monoclinic K$_2$NaLu$_3$O$_6$ (C2/m) by r2SCAN meta-GGA => binding energy of a hydrogen-like donor 33.70 meV, orbital radius of a hydrogen-like donor 13.3 Å, static permittivity that screens a point charge 15.9
monoclinic Rb$_2$ScInO$_4$ (C2/m) by r2SCAN meta-GGA => binding energy of a hydrogen-like donor 38.30 meV, orbital radius of a hydrogen-like donor 13.3 Å, static permittivity that screens a point charge 14.1
monoclinic LiMg$_6$Zn$_2$ScO$_{10}$ (C2/m) by r2SCAN meta-GGA => binding energy of a hydrogen-like donor 37.42 meV, orbital radius of a hydrogen-like donor 13.6 Å